Crystal, System, Functional, Remark, "Average formation energy per adsorbate with respect to H2O and H2 gases, 2.1 adsorbates/nm² [eV]", "Average formation energy per adsorbate with respect to H2O and H2 gases, 4.3 adsorbates/nm² [eV]"
OH-covered Al-terminated Al3Ti(110), cell cross-section 1.4 nm^2, optB88-vdW//rev-vdW-DF2, not checked against measurements; lies above a mixture of thinner and denser layers in rev-vdW-DF2, -1.41, -1.41